Computed values

TiNbCAs (P6̄m2, No. 187), Sb substitutional on As (next to 6 Ti), sublattice concentration 1/8 / r²SCAN-L / density of states within about 0.4 eV of the Fermi level: 0.371 states/eV per atom